{"formula": "Ti8C2N3", "sg": "C2/m", "xc": "PET-OMAD-S (machine-learned potential)", "compression modulus [GPa]": 179}
{"formula": "TaIrNiZn", "sg": "#119", "xc": "GGA-PBEsol", "compression modulus [GPa]": 242}